With SevenNet-l3i5 (machine-learned potential), we obtain for tetragonal ordered Hf$_{0.5}$Ti$_{0.5}$O$_2$ in P-42$_1$m a volume per atom of 12 Å³ per atom.

Calculations on O on the N site (site 3 of 3) in orthorhombic ordered Hf$_{0.25}$Zr$_{0.75}$N in Pmmm (1 out of 16) with DFT (r2SCAN) yield a N(E) within ~0.4 eV of E$_F$ of 0.311 states/eV per atom.

With rigid-ion Morse (force field), we obtain for TiSn2SiO8 in P3m1 a highest zone-center phonon frequency of the computed cell of 1003 cm-1.

With DFT (PBEsol), we obtain for a (11-20) slab of hexagonal AgAl$_3$ in P-6m2 (film thickness 13.0 Å) a γ$_{surf}$ of 1.1 J/m².